r²SCAN+U+rVV10 gives monoclinic NaFe2Cl6 [#5] an electron effective mass for density of states calculations of 13 m_e, an effective conduction band density of states (300 K) of 1.2e+21 cm^-3, an energy offset of the next same-spin conduction band of 0.02 eV, a mh* of 31 m_e, a density of states effective mass of holes of 15 m_e and a VB effective density of states at 300 K of 1.4e+21 cm^-3.
DFT (r2SCAN) predicts that monoclinic SrCa3Sn4O12 [#6] has an electron effective mass for density of states calculations of 0.41 m_e, an effective conduction band density of states (300 K) of 6.5e+18 cm^-3, an energy separation between the two lowest conduction bands of 2.56 eV, a mh* of 3.6 m_e, a density of states effective mass of holes of 4.0 m_e and a VB effective density of states at 300 K of 2e+20 cm^-3.
r²SCAN+rVV10 predicts that cubic Cs2KScAt6 [#225] has an electron effective mass for density of states calculations of 7.4 m_e, an effective conduction band density of states (300 K) of 5e+20 cm^-3, an energy separation between the two lowest conduction bands of 0.00 eV, a mh* of 1.3 m_e, a density of states effective mass of holes of 4.9 m_e and a VB effective density of states at 300 K of 2.7e+20 cm^-3.
DFT (r2SCAN) predicts that YRhTe [F-43m] has an electron effective mass for density of states calculations of 0.20 m_e, an effective conduction band density of states (300 K) of 2.2e+18 cm^-3, an energy separation between the two lowest conduction bands of 0.53 eV, a mh* of 0.23 m_e, a density of states effective mass of holes of 0.74 m_e and a VB effective density of states at 300 K of 1.6e+19 cm^-3.
r²SCAN+rVV10 predicts that tetragonal Ra2NpS6 [#137] has an electron effective mass for density of states calculations of 3.8 m_e, an effective conduction band density of states (300 K) of 1.8e+20 cm^-3, an energy offset of the next same-spin conduction band of 0.00 eV, an energy distance to the bottom of the conduction band of opposite spin of 0.67 eV, a mh* of 2.5 m_e and a density of states effective mass of holes of 2.7 m_e.
r²SCAN+U gives ZnFeF4 [Cmmm] an electron effective mass for density of states calculations of 0.49 m_e, an effective conduction band density of states (300 K) of 8.6e+18 cm^-3, an energy offset of the next same-spin conduction band of 1.36 eV, a mh* of 23 m_e, a density of states effective mass of holes of 22 m_e and a VB effective density of states at 300 K of 2.6e+21 cm^-3.
DFT (r2SCAN) gives monoclinic AgZr(BO3)2 [#15] an electron effective mass for density of states calculations of 9.8 m_e, an effective conduction band density of states (300 K) of 7.7e+20 cm^-3, an energy offset of the next same-spin conduction band of 0.00 eV, a mh* of 4.3 m_e, a density of states effective mass of holes of 4.9 m_e and a VB effective density of states at 300 K of 2.7e+20 cm^-3.
r²SCAN+rVV10 predicts that trigonal Rb2PtAs2S6 [#147] has an electron effective mass for density of states calculations of 4.4 m_e, an effective conduction band density of states (300 K) of 2.3e+20 cm^-3, an energy separation between the two lowest conduction bands of 0.75 eV, a mh* of 1.8 m_e, a density of states effective mass of holes of 1.9 m_e and a VB effective density of states at 300 K of 6.6e+19 cm^-3.
DFT (r2SCAN) predicts that monoclinic Li4TlSbO6 [#12] has an electron effective mass for density of states calculations of 0.36 m_e, an effective conduction band density of states (300 K) of 5.5e+18 cm^-3, an energy separation between the two lowest conduction bands of 4.35 eV, a mh* of 1.2 m_e, a density of states effective mass of holes of 1.8 m_e and a VB effective density of states at 300 K of 6.2e+19 cm^-3.
r²SCAN+U gives monoclinic CaAc2CoO6 [#14] an electron effective mass for density of states calculations of 11 m_e, an effective conduction band density of states (300 K) of 8.6e+20 cm^-3, an energy offset of the next same-spin conduction band of 0.00 eV, a mh* of 6.0 m_e, a density of states effective mass of holes of 8.8 m_e and a VB effective density of states at 300 K of 6.5e+20 cm^-3.
DFT (r2SCAN) predicts that trigonal KTaMoO6 [#143] has an electron effective mass for density of states calculations of 17 m_e, an effective conduction band density of states (300 K) of 1.7e+21 cm^-3, an energy separation between the two lowest conduction bands of 0.08 eV, a mh* of 8.8 m_e, a density of states effective mass of holes of 21 m_e and a VB effective density of states at 300 K of 2.4e+21 cm^-3.
r²SCAN+rVV10 gives rhombohedral TlInAl2Br8 [#148] an electron effective mass for density of states calculations of 3.0 m_e, an effective conduction band density of states (300 K) of 1.3e+20 cm^-3, an energy separation between the two lowest conduction bands of 0.13 eV, a mh* of 2.3 m_e, a density of states effective mass of holes of 4.6 m_e and a VB effective density of states at 300 K of 2.4e+20 cm^-3.